Calculated properties

| Compound | Symmetry | Case | Method | Remark | Result |
|---|---|---|---|---|---|
| an extra Ga atom in amorphous NbN | - | relaxed from the largest voids, mean over sites | r2SCAN | a learned potential made the glass | Bader charge of Ga (at rest) 0.04 e; Bader volume of Ga (at rest) 16.0 Å³; magnetic moment of Ga (at rest) 0 μB; distance from Ga to its nearest atom (at rest) 2.11 Å |
| zinc-blende GaP | F-43m | Mg on Ga's site next to Si on Ga's site, charge 0 | r2SCAN | - | Bader charge of Ga (mean over 2 atoms 5.1 Å from the defect's centre) 0.80 e; Bader charge of Ga (one atom 5.8 Å from the defect's centre) 0.80 e |